First-principles data

According to r²SCAN, monoclinic Ca2CuAuSb2 in Pm has an avg. Bader vol. (Ca) of 13.7 Å³, an avg. Bader vol. (Cu) of 18.7 Å³, an avg. Bader vol. (Au) of 27.9 Å³ and an avg. Bader vol. (Sb) of 36.2 Å³.
At the r²SCAN level, trigonal Ti8Ga4CN3 in P-3m1 shows an avg. Bader vol. (Ti) of 9.7 Å³, an avg. Bader vol. (Ga) of 21.1 Å³, an avg. Bader vol. (C) of 12.6 Å³ and an avg. Bader vol. (N) of 11.5 Å³.